Task: estimate the r²SCAN with semicore states result for an O atom (bonded to 3 In at 2.07 to 2.16 Å) in amorphous InGaZnO_x (In/Ga/Zn molar ratio 5/1/3) (quenched sample no. 2, free of defects) (remark: such values missed their lab check; a learned potential made the glass).
Answer: quadrupole coupling C_Q of ¹⁷O 4.09 MHz

Q: What does r²SCAN-D4//ωB97X-D3(BJ) give for the gas-phase dissociative ionization e⁻ + AsEt3 → AsEt2⁺ + C2H5 + 2 e⁻ (remark: not checked against measurements)?
A: The thermochemical threshold energy at 0 K is 9.82 eV.

Q: What does LAK + defect scattering theory give for the B interstitial in Ir (Fm-3m) (remark: spin-orbit coupling would change it)?
A: The residual resistivity in the dilute limit is 1.91 μΩ cm per at.%.

Q: What does scalar-relativistic r²SCAN give for a neutral P atom interacting with a neutral Sb atom in vacuum (lowest-energy state found, separate α and β spatial orbitals)?
A: The net number of unpaired spins (2.2 Å apart) is 0.00.

Task: estimate the a collision-limit estimate on CCSD(T)//PBE0-D3(BJ) result for the gas-phase reaction GeCl3(NC4H8) → GeCl3 + NC4H8 (NC4H8: pyrrolidino) (remark: not checked against measurements).
Answer: log10 of an upper bound on the high-pressure rate constant in s⁻¹ (200 °C) -14.7, log10 of an upper bound on the high-pressure rate constant in s⁻¹ (300 °C) -8.6 and log10 of an upper bound on the high-pressure rate constant in s⁻¹ (400 °C) -4.3

Q: What does HSE06 on r²SCAN geometries give for H-substituted ZnO (P63mc, O-site dopant fraction 2.78%, dopant concentration 1.2×10²¹ cm⁻³) (without spin-orbit coupling, r2SCAN cell size and shape kept as before doping, periodically spaced neutral dopants, local point group 3m) (remark: this method missed its lab check; another form is close in energy, and other methods may prefer it)?
A: The optical effective mass along c (undoped host with as many electrons in rigid bands) is 0.435 m_e and the optical effective mass perpendicular to c (undoped host with as many electrons in rigid bands) is 0.453 m_e.

Task: estimate the ωB97X-D3(BJ) result for the transition state of the gas-phase ligand exchange Co(acac)2 + AlH3 → CoH(acac) + AlH2(acac) (quartet path, step 2 of 2; acac: acetylacetonate).
Answer: Co-O distance (bond that the reaction breaks) 2.11 Å, Co-O Mayer bond order (bond that the reaction breaks) 0.25, Al-H distance (bond that the reaction breaks) 1.71 Å, Al-H Mayer bond order (bond that the reaction breaks) 0.59, Co-H distance (bond that the reaction forms) 1.78 Å and Co-H Mayer bond order (bond that the reaction forms) 0.39

Task: estimate the r2SCAN meta-GGA result for an isolated [001] wire in vacuum, 0.61 nm in diameter, of Al3Ti (I4/mmm) (D022 structure, 16 atoms per repeat, as Al12Ti4) (remark: not checked against measurements; partly reconstructed from the ideal cut; magnetic here, unlike the bulk, perhaps spuriously).
Answer: excess energy over the bulk crystal (0 K) 1.217 eV/atom and excess energy per nominal surface area (0 K) 1.90 J/m²